## low-density non-crystalline InGaZnO$_{4}$ (mass density 5.24 g/cm³), O atom (neighbours Ga at 1.85 Å (which has 4 O), Ga at 1.99 Å (5 O), In at 2.23 Å (6 O), In at 2.47 Å (5 O); 3.33 Å from the defect) at an O vacancy (charge +2; the missing O was bonded to 2 Ga and 1 Zn; nearest metals Zn at 2.3 Å, Ga at 2.5 Å, Ga at 2.7 Å, In at 3.3 Å and Ga at 3.8 Å), spectral broadening 1 eV, measured ZnO peak used as the energy calibration standard
LAK with a full core hole on r²SCAN geometries results
remark: such values missed their lab check; a learned potential made the glass; includes a lasting rearrangement of the glass
energy of the 5th of 5 peaks in the oxygen K-edge X-ray absorption spectrum: 541.3 eV